Simulation summary

Q: What does PET-MAD-S 1.6 (machine-learned potential) give for Sn<sub>2</sub>GeSeTe<sub>2</sub> in P3m1, no. 156 (-2% equibiaxial strain in (0001))?
A: The E(ε) − E(0) is 3.863 meV atom⁻¹ and the average in-plane stress (tensile positive) is -1.021 GPa.

Task: estimate the MACE-MPA-0 (machine-learned potential) result for Fe<sub>5</sub>PtPdNi in Amm2, no. 38 (+0.5% equibiaxial strain in (001)).
Answer: E(ε) − E(0) 0.233 meV atom⁻¹ and average in-plane stress (tensile positive) 0.552 GPa

Task: estimate the PET-MAD-S 1.6 (machine-learned potential) result for a two-dimensional (2D) nanosheet of SnZnSe<sub>2</sub> (biaxial in-plane strain ε = +3.6%).
Answer: E(ε) − E(0) 22.60 meV atom⁻¹ and mean in-plane 2D stress (positive = tensile) 2.689 N/m

Q: What does r2SCAN+D3(BJ) give for BiZnPTe in R-3m, no. 166 (+1% equibiaxial strain in (0001))?
A: The E(ε) − E(0) is 1.679 meV atom⁻¹ and the average in-plane stress (tensile positive) is 1.049 GPa.

Task: estimate the PET-OMat-S (machine-learned potential) result for CoPt3Ni4 in Imm2 (+2% biaxial strain in the (100) plane).
Answer: E(ε) − E(0) 7.223 meV atom⁻¹ and average in-plane stress (tensile positive) 4.312 GPa

Q: What does GGA-PBEsol give for PtZr<sub>3</sub>S<sub>6</sub>Se<sub>2</sub> in R-3m, no. 166 (uniaxial strain ε = +0.8% along [0001])?
A: The E(ε) − E(0) is 0.267 meV atom⁻¹ and the axial stress under uniaxial loading (tensile positive) is 0.538 GPa.

Q: What does PET-OMAD-S (machine-learned potential) give for AgSe in I4/m, no. 87 (uniaxial strain ε = +2.4% along [001])?
A: The E(ε) − E(0) is 5.194 meV atom⁻¹ and the axial stress under uniaxial loading (tensile positive) is 2.911 GPa.

Q: What does PET-OMat-S (machine-learned potential) give for copper germanium selenide (Cu<sub>2</sub>GeSe<sub>3</sub>) in Cc, no. 9 (shear strain of +1.2% between the [100] and [010] directions)?
A: The E(ε) − E(0) is 0.275 meV atom⁻¹ and the stress in shear is 0.332 GPa.